DFT results

According to PBEsol, MgZrO3 (space group R32) has a formation energy of -3.09 eV/atom.
At the HSE06 level, NaCsSe (space group #187) shows an elastic constant C13 of 5.32 GPa, an elastic constant C33 of 25.86 GPa, an elastic constant C44 of 6.42 GPa, a Poisson's ratio (Hill average) of 0.277, a longitudinal speed of sound in a polycrystal of 2.844 km/s and a transverse speed of sound in a polycrystal of 1.579 km/s.
At the PBEsol level, HfTaC (space group #2) shows a density of 14.02 g/cm³ and a mean distance from Hf to its 3 nearest neighbours of 2.275 Å.
According to PET-OMAD-S+D3(BJ) (machine-learned potential), HRhS2 (space group #31) has a lowest optical phonon at the zone centre (negative if imaginary) of 91.81 cm⁻¹.